DFT results

crystal, symmetry, functional, remark, result
V4Mo3Rh, P4/mmm, DFT (PBEsol), doubtful: two programs disagree under PBEsol, real refractive index (589 nm) 3.394; optical extinction coefficient at a wavelength of 589 nm 4.285; optical extinction coefficient at a wavelength of 193 nm 2.765
HgCdCu₄Br₈, Amm2, r2SCAN meta-GGA, -, heat of formation -0.6 eV/atom